crystal & space group & case & theory & remark & result \\
\hline
Ca4V2O9 & P-3c1 & electrons & r2SCAN + SOC & The electrons are so heavy that they may hop rather than move in bands, which the calculation assumes & highest power factor over relaxation time (300 K) 8.2 ×10¹⁰ W/(m K² s); highest power factor over relaxation time (600 K) 7.4 ×10¹⁰ W/(m K² s); highest power factor over relaxation time (900 K) 7.0 ×10¹⁰ W/(m K² s) \\
VNi2P2 & P-3m1 & - & r2SCAN + SOC & - & orbital moments (spins along [−0.23 −0.46 1], V) -0.012 μB; orbital moments (spins along [−0.23 −0.46 1], Ni) 0.003 μB \\
WPdPt$_6$ & P4/mmm & - & r2SCAN meta-GGA & - & field gradient Vzz (W) -1.14 ×10²¹ V/m² \\
non-crystalline Ta$_{28.57}$O$_{71.43}$ & - & Ag$_{Ta}$ defect, mean over sites & HSE06 hybrid DFT & this method failed its lab check; a learned potential made the glass; only 3 of 6 sites gave a value & effective correlation energy U (charge -3) 0.45 eV \\
Co$_7$Pd & P$\bar{6}$m2 & - & r2SCAN + SOC & - & orbital moments (spins along c, Pd) 0.025 μB; orbital moments (spins along a, Pd) 0.026 μB \\
CuMg2GaSe4 & I-42m & Mn on Mg's site, in the growth that favours it most & r2SCAN with HSE06 band edges & - & formation energy with Fermi level at valence band top (charge +2) 0.78 eV; formation energy with Fermi level at valence band top (charge +1) 0.20 eV; formation energy with Fermi level at valence band top (charge 0) -0.01 eV \\
MnSe$_2$Br & C2/m & - & r2SCAN + SOC & - & magnetic anisotropy constant 0.26 MJ/m³; magnetic anisotropy energy 0.15 meV per magnetic atom; magnetic anisotropy field 1.8 T; magnetic hardness parameter 1.53; bound on the energy product 28 kJ/m³ \\
Li$_5$PtO$_4$ & P$\bar{1}$ & - & r2SCAN shifted to the HSE06 gap & - & refractive index at 589 nm 1.84 \\
Ti$_4$ZnAl$_4$ & I4/mmm & - & r2SCAN meta-GGA & - & electrons outside the atoms per formula unit 0.15 \\
BaGaF$_5$ & P2$_1$2$_1$2$_1$ & Pr$_{Ba}$ defect, in the growth that favours it most & r2SCAN with HSE06 band edges & - & formation energy with Fermi level at valence band top (charge +1) -4.88 eV; formation energy with Fermi level at valence band top (charge 0) 2.89 eV; formation energy with Fermi level at valence band top (charge -1) 9.58 eV \\
Ba4RhSb & C2/c & - & r2SCAN meta-GGA & - & field gradient Vzz (Rh) 6.35 ×10²¹ V/m²; field gradient's asymmetry (Rh) 0.04; field gradient Vzz (Sb) 6.05 ×10²¹ V/m²; field gradient's asymmetry (Sb) 0.78; quadrupole coupling size (Sb) 79.5 MHz; highest NQR line (Sb) 21.8 MHz \\
HTeSe$_2$ & C2/m & - & r2SCAN+rVV10 & - & daylight through a 10 nm film 37 % \\
C$_{12}$H$_{11}$BrO$_4$ & P$\bar{1}$ & - & r2SCAN+rVV10 shifted to the HSE06 gap & - & Abbe number 5.3 \\
β-gallia & - & Va$_{O}$-Va$_{O}$ associate & HSE06 hybrid DFT & - & transition level above valence band (+2/0) 2.94 eV; transition level below conduction band (+2/0) 1.26 eV \\
Ba$_3$SiO & Pnma & - & r2SCAN + SOC & The undoped crystal's own electrons and holes change the coefficient by 10 μV/K or more up to 10¹⁹ per cm³ at 600 K and up to 10²⁰ at 900 K, and the second set's often at heavier doping and lower temperature too. Those values hang on the gap, and on giving electrons and holes the same relaxation time. r2SCAN usually makes a gap too narrow & undoped Seebeck coefficient (900 K) -15 μV/K \\
Ta$_2$RhAu & P4mm & - & r2SCAN meta-GGA & - & field gradient Vzz (Au) -11.0 ×10²¹ V/m²; field gradient's asymmetry (Au) 0.00; quadrupole coupling size (Au) 145 MHz; highest NQR line (Au) 72.7 MHz \\
CaBi2O5 & Cmcm & holes & r2SCAN + SOC & The undoped crystal's own electrons and holes change the coefficient by 10 μV/K or more up to 10²¹ per cm³ at 300 K, up to 10²¹ at 600 K and up to 10²¹ at 900 K, and the second set's often at heavier doping and lower temperature too. Those values, of which some even have their sign reversed, hang on the overlap, and on giving electrons and holes the same relaxation time. r2SCAN can close a real gap. HSE06 gives these bands no gap & Seebeck coefficient at 900 K (doping 1e+21 per cm³) -9 μV/K \\
SrCa$_7$Mn$_7$TiO$_{24}$ & R3m & - & r2SCAN meta-GGA & - & Curie temperature 129 K; mean field temperature 253 K; magnon bandwidth 56 meV; spin wave stiffness 317 meV Å²; exchange stiffness 0.90 pJ/m \\
Pb3SnTe4 & Pm-3m & - & HSE06 + SOC & - & undoped carriers of each sign (300 K) 4.1e+18 per cm³; undoped carriers of each sign (600 K) 9.2e+18 per cm³; undoped carriers of each sign (900 K) 1.9e+19 per cm³ \\
LaPdP & P6$_3$/mmc & mobile electrons & r2SCAN + SOC & The undoped crystal's own electrons and holes change the coefficient by 10 μV/K or more up to 10²¹ per cm³ at 300 K, up to 10²¹ at 600 K and up to 10²¹ at 900 K, and the second set's often at heavier doping and lower temperature too. Those values hang on the overlap, and on giving electrons and holes the same relaxation time. r2SCAN can close a real gap. HSE06 gives these bands no gap & Seebeck coefficient at 900 K (doping 1e+18 per cm³) -6 μV/K; Seebeck coefficient at 900 K (doping 1e+20 per cm³) -9 μV/K \\
Al4CO4 & Cmc21 & - & r2SCAN meta-GGA & - & largest Pockels coefficient 0.40 pm/V \\
Sc$_6$AlSn$_2$ & P$\bar{6}$2m & - & r2SCAN meta-GGA & - & Curie temperature 545 K; spin wave stiffness 737 meV Å²; exchange stiffness 7.0 pJ/m \\
Cu$_3$V$_4$S$_8$ & Cm & neutral Va$_{V}$ defect, site 4b at 0.11 0.28 0.56, V-rich & r2SCAN meta-GGA & - & unrelaxed formation energy 4.26 eV \\
BaSrAu4 & P6/mmm & - & r2SCAN meta-GGA & - & field gradient Vzz (Au) 26.1 ×10²¹ V/m²; field gradient's asymmetry (Au) 0.00; quadrupole coupling size (Au) 345 MHz; highest NQR line (Au) 172 MHz \\
Ba$_3$Al$_2$P$_4$ & Pnma & - & HSE06 + SOC & - & undoped carriers of each sign (900 K) 1.2e+15 per cm³ \\
BiMgAuTe$_3$ & P2$_1$/m & - & r2SCAN+rVV10 & - & field gradient Vzz (Au) 30.1 ×10²¹ V/m²; field gradient's asymmetry (Au) 0.83; quadrupole coupling size (Au) 398 MHz; highest NQR line (Au) 221 MHz \\
BaCoN$_3$ & Cmcm & - & r2SCAN + SOC & - & magnetic anisotropy constant 0.17 MJ/m³; magnetic anisotropy energy 0.079 meV per magnetic atom \\
SrAuZn$_2$Ga & Imm2 & - & r2SCAN meta-GGA & - & quadrupole coupling size (Au) 124 MHz; highest NQR line (Au) 70.4 MHz \\
BaZn$_2$O$_3$ & Immm & Al$_{Zn}$ defect, in the growth that favours it most & r2SCAN with HSE06 band edges & further charges may be stable & formation energy with Fermi level in mid gap -0.18 eV \\
Ba3CaBi2O9 & P-3m1 & - & HSE06 + SOC & - & undoped Seebeck coefficient with scattering by density of states (900 K) -706 μV/K \\
IrCuZn & P3m1 & 193Ir Mössbauer spectroscopy & r2SCAN meta-GGA & - & quadrupole splitting (Ir) 1.32 mm/s; field gradient Vzz (Ir) 8.57 ×10²¹ V/m²; field gradient's asymmetry (Ir) 0.00 \\
BaBi(PO4)2 & P-3 & - & r2SCAN meta-GGA & - & nearest neighbours (P–O) 1.52 Å; nearest neighbours (Bi–O) 2.24 Å; nearest neighbours (Ba–O) 2.95 Å \\